Formula, Space group, System, Theory, Result
Ca2 Co2 Cu1, Immm, -, HSE06 hybrid DFT, DOS within ~0.2 eV of EF 0.461 states/eV per atom; electron spin polarization in an energy window around EF -23.88 %; highest spin magnetic moment among all atomic sites 1.921 Bohr magnetons
BaRuN3, Cmcm, on the lattice of CaRuN3, r2SCAN meta-GGA, DOS within ~0.2 eV of EF 0.326 states/eV per atom
N1 Pt1 Ti2 V1, P4/mmm, "-1.5% biaxial strain parallel to (110), zero out-of-plane strain", r2SCAN meta-GGA, DOS within ~0.2 eV of EF 0.541 states/eV per atom; strain energy Es 11.03 meV/atom; ⟨σ∥⟩ (tension positive) -9.137 GPa
B1 Co6 Ga2, P-62m, in the ferromagnetic phase, MS-B86bl, DOS within ~0.2 eV of EF 0.830 states/eV per atom; electron spin polarization in an energy window around EF -65.15 %; highest spin magnetic moment among all atomic sites 1.539 Bohr magnetons
A15 V3Ni, -, -, DFT (PBEsol), DOS within ~0.2 eV of EF 1.474 states/eV per atom
Al5 Co1 Ti2, P4/mmm, -, LDA+SOC, DOS within ~0.2 eV of EF 0.680 states/eV per atom; highest spin magnetic moment among all atomic sites 0.358 Bohr magnetons; maximum on-site orbital magnetic moment (absolute value) 0.027 Bohr magnetons
Al2 La1 Mg1 Ni2, P-3m1, -, DFT-LDA, DOS within ~0.2 eV of EF 0.669 states/eV per atom
Nb4CrMoB4, P4/m, -, DFT (PBEsol), DOS within ~0.2 eV of EF 0.334 states/eV per atom; polycrystalline shear modulus in the Voigt-Reuss-Hill approximation 199.1 GPa; modulus of elasticity (Hill average) 482.2 GPa; elastic tensor component C11 548.9 GPa; elastic tensor component C12 129.6 GPa; elastic tensor component C13 161.0 GPa